DFT results

Cs3Mo2O8H (C2/m) by r2SCAN → energy above the hull (EAH) 11 meV/atom, crystal binding energy relative to isolated atoms 4.87 eV per atom, density 4.14 g/cm³
SnTiS3 (P21/m) by r²SCAN+rVV10 → DOS(E_F) (with SOC) 0.19 per eV per atom
CaNiP2O7 (P-1) by r²SCAN+U → ⟨q_Bader⟩(Ca) 1.68 e, ⟨q_Bader⟩(Ni) 1.44 e, ⟨q_Bader⟩(P) 3.88 e, ⟨q_Bader⟩(O) -1.55 e
NH4CsCl2 (I41/amd) by r2SCAN → number of electrons in occupied 5p states per Cs atom 6.0, VBM-referenced center of mass of the occupied Cs 5p partial DOS -5.86 eV, number of electrons in occupied 2p states per N atom 4.2, VBM-referenced center of mass of the occupied N 2p partial DOS -7.57 eV, number of electrons in occupied 1s states per H atom 0.4, VBM-referenced center of mass of the occupied H 1s partial DOS -7.56 eV
Ga2Sc5Sb (I4/mcm) by r2SCAN → V/N 21.5 A^3/atom
MgPdPt2B (P4/mmm) by r2SCAN → ε_1 at 633 nm 2.2, absorptive part ε_2 of the complex permittivity for 633 nm light 27
cubic K3Sb (Fm-3m) by r²SCAN+rVV10 → modulus of rigidity 8.8 GPa, Young's modulus 22.3 GPa, lateral contraction ratio ν 0.27, density 2.70 g/cm³, bulk modulus under hydrostatic loading 16.0 GPa, universal anisotropic index 4.7 [measured: density = 2.59 g/cm³ (cubic, X-ray density)]
PtLuGe (Pnma) by r2SCAN → ⟨q_Bader⟩(Lu) 1.75 e, ⟨q_Bader⟩(Pt) -1.57 e, ⟨q_Bader⟩(Ge) -0.17 e
CuTe (C2/m) by r2SCAN → imaginary dielectric function ε_2 (interband only) at 3 eV 2.0, imaginary dielectric function ε_2 (interband only) at 5 eV 12
NiCoZr6 (Amm2) by r2SCAN → unscreened Drude plasma frequency ħω_p 2.49 eV, unscreened plasma energy (minimum over polarisation directions) 1.91 eV, lowest plasmon energy 16.27 eV, −ε_1/ε_2 at 633 nm 0.11, absorptance averaged over the solar spectrum in the opaque limit 37 %, luminous transmittance of a 10 nm thick film 18 %
Al9Pd2Ba3 (Immm) by r2SCAN → reflectivity at 450 nm 55 %, reflectivity at 550 nm 55 %, reflectivity at 633 nm 55 %, reflectivity at 650 nm 54 %
TiNp3K2O12 (R-3m) by r2SCAN → energy above the hull (EAH) 71 meV/atom, crystal binding energy relative to isolated atoms 5.89 eV per atom, density 5.54 g/cm³, E_form (SOC) -2.962 eV per atom